Task: estimate the HLE16 result for a (010)-oriented monoclinic FeBi$_{2}$F$_{8}$ surface in C2/m (11.0 Å film).
Answer: net magnetization 0.36 μB/atom